DFT results

We ran ωB97M-V/C-PCM//B3LYP-D4 on the hydrolytic cleavage of the Ge–H bond in Ge(OH)3-H in liquid water (neat H₂O, associative path, 3 added explicit H₂O) (remark: this method missed its lab check; ωB97M-V's barriers for Ge and SiGe are far above those from measured etch rates) and found that its Gibbs free energy of activation ΔG‡ at 25 °C for the greatest climb from the reactants or any previously reached minimum is 143.6 kJ/mol and its lg(k/s⁻¹) per bond from Eyring theory in pure H2O at 25 °C is -12.4. We ran transition-state theory on rev-vdW-DF2//r²SCAN+rVV10 on the reaction [C5H7O2]* + Hf(NEtMe)4 → NEtMe* + [C5H7O2]Hf(NEtMe)3* (Hf(NEtMe)4 = tetrakis(ethylmethylamido)hafnium) at a full inhibitor layer of acetylacetone (enol) (bound by Hacac + OH* → C5H7O2* + H2O; 3.3 per nm²), less one molecule per cell, on amorphous HfO2 with 6.7 OH per 100 Å² of surface (10 Pa gas pressure, 1.19 nm² cell) (remark: not checked against measurements; crowded by its periodic images; from a constrained structure, not a true saddle; one patch of a glass that a learned potential made; other bonds change too; the product can fall back, so it assumes a further step that takes 1 s; with estimated vibrations) and found that its log10 of the net turnover frequency in s⁻¹ at 150 °C, neglecting competing reactions is -29.8, its log10 of the net turnover frequency in s⁻¹ at 250 °C, neglecting competing reactions is -25.8 and its log10 of the net turnover frequency in s⁻¹ at 350 °C, neglecting competing reactions is -23.2. When Li_Pt at the (111) intrinsic stacking fault in Pt (Fm-3m, #225) is calculated with r2SCAN (remark: this method missed its lab check), the Δγ per 1% of sites (dilute random solution estimate) is -4.8 mJ/m². When HBr adsorbed on F-terminated Si(100)-(2×1) with one F per dimer atom (not dissociated, surface concentration 0.85E14 cm-2) is calculated with ωB97M-V//r²SCAN+rVV10 (remark: not checked against measurements), the energy of adsorption, negative when adsorption is favorable is -0.23 eV. We ran LAK on r²SCAN geometries on an O atom (bonded to 2 In and 1 Ga; 2.67 Å from the defect) at an O vacancy (charge +2; the missing O was bonded to 2 In, 1 Ga and 1 Zn; nearest metals Zn at 1.9 Å, Ga at 2.0 Å, In at 2.4 Å, In at 2.6 Å and Ga at 3.3 Å) in amorphous phase of In-Ga-Zn-O with 2:1:2 cation stoichiometry (remark: such values missed their lab check; a learned potential made the glass) and found that its nuclear quadrupole coupling constant C_Q of ¹⁷O is 6.45 MHz. We ran RPBE//rev-vdW-DF2 on the reaction TiCl4* + AlH3* → AlH3Cl* + TiCl3* on Al-terminated γ-TiAl(110) (remark: this method puts whole depositions too far uphill; a bond is so stretched that an adsorbate may be little more than its pieces; may include the slab's own magnetism) and found that its ΔEr (each adsorbed species calculated separately) is -0.34 eV. We ran rev-vdW-DF2 on a supported Ni_5 cluster on bare AlN(10-10) (lowest-energy structure found, unreacted with the surface) (remark: the same calculation in r2SCAN+rVV10 missed its lab check; the program warned about an electronic state) and found that its average binding energy per atom of the supported cluster, free-atom reference (positive = bound) is 3.81 eV. When Cl migration by the interstitial mechanism in IrAl (Pm-3m) is calculated with r²SCAN+rVV10 on rescaled r²SCAN geometries (remark: not checked against measurements; the real crystal is probably full of vacancies, unlike this ideal one; the small cell strains the interstitial, raising its energy; the small cell strains the saddle, raising its energy), the activation barrier for 3D migration neglecting zero-point vibrational energy is 0.64 eV and the energy barrier to diffusion in 3D with zero-point vibrational energy from r2SCAN is 0.62 eV. When SiF4 + Al(CH3)2Cl → SiClF3 + Al(CH3)2F (gas-phase ligand exchange) is calculated with PBE0-D3(BJ)//ωB97X-D3(BJ) (remark: not checked against measurements), the enthalpy of the singlet transition state for step 1 of 2 relative to the separated reactants at 298 K is 17.5 kJ/mol. When P21/c Hf0.5Zr0.5O2 co-doped with 3.12% La and 3.12% Gd on the cation sublattice, charge-compensated by vacancies on 1.56% of O sites (cell and ions relaxed to zero stress, single Hf15Zr15LaGdO63 SQS cell) is calculated with r²SCAN+rVV10, the effective coordination number around La is 5.8, the average bond length of La is 2.365 Å, the effective coordination number around Hf is 6.6, the average bond length of Hf is 2.124 Å, the effective coordination number around Zr is 6.6 and the average bond length of Zr is 2.141 Å. When the splitting of surface-bound NH3 into surface-bound NH2 and H on the rhodium (111) surface already carrying 1.3 cyclopentadienyl ligands per square nanometer (cell cross-section 1.57 nm^2) is calculated with optB88-vdW//rev-vdW-DF2 (remark: the same calculation in rev-vdW-DF2 missed its lab check on clean surfaces' barriers), the Ea from the adsorbed reactant is 1.35 eV, the ETS − E(separately adsorbed products) is 1.24 eV and the transition-state energy referenced to the vapour-phase reactant is 0.38 eV. We ran ωB97M-V without VV10//ωB97X-D3(BJ) on gaseous TiCl(OMe)2 (name: chlorodimethoxotitanium) and found that its dipole moment is 3.74 D. When the mean line of the regular Si atoms inside the amorphous SiO2 on the channel's lower face in a stack of HfO2/nitrided SiO2 on Si(001) is calculated with HSE06 ΔSCF (remark: one small model of the interface; the frozen core made Si's shifts 12% too large in test molecules; includes this model's interface dipole), the EB − ⟨EB⟩ for Si 2p (average taken inside the Si layer) is 3.77 eV. When Al randomly substituted for Zr in Al3Zr (I4/mmm, #139) (D023 phase, concentration of 12% on the Zr sublattice, or 2.9 per 100 total lattice sites) is calculated with r²SCAN on PBEsol geometries, the rough proportion of the projected density of states (PDOS) at the Fermi energy due to zirconium is 68 % and the rough proportion of the projected density of states (PDOS) at the Fermi energy due to aluminum is 32 %. We ran r²SCAN-D4 on a saddle from the learned potential OrbMol-v2 on the gas-phase oxidative addition CoCp(CO) + N2H4 → Co(NH2)2Cp(CO) (remark: not checked against measurements; DFT didn't confirm this saddle) and found that its singlet transition-state energy without ZPE relative to the free reactants is 75.2 kJ/mol. When a peroxide defect (q = +2) formed by hole self-trapping in amorphous Ga-Zn oxide with Ga:Zn = 2:1 (no more than a few Å from an O site at the VB top that originally had one Ga–O bond of 1.86 Å and Zn–O bonds of 1.88 and 2.00 Å, Fermi level at Ec, defect-free film taken as zero) is calculated with r2SCAN (remark: a learned potential made the glass; not checked against measurements, and a related check on crystals missed; one site in one model; includes a lasting rearrangement of the glass; the holes would rather be in the valence band), the energy required to form the defect in charge state +2 is 4.14 eV.